Formula, Symmetry, Method, Energy of formation [eV per atom]
In4AlAs5, I-4, DFT-r2SCAN, -0.44
BaY₂O₄, "Cmcm, no. 63", DFT-PBEsol, -3.34
ordered In₀.₂Ga₀.₈P, "R3m, no. 160", DFT-HSE06, -0.46
AuNiP, P4/nmm, PET-OMat-S (machine-learned potential), -0.09
ZrCuAl, "P6̄m2, no. 187", DFT-HSE06, -0.42
Sc₂InGaN₄, "Cmmm, no. 65", DFT-r2SCAN, -1.07
La₄Sc, "R3̄m, no. 166", rMS-RPBEl, 0.04
Cu₂CdSiS₂Se₂, "Fmm2, no. 42", DFT-r2SCAN, -0.56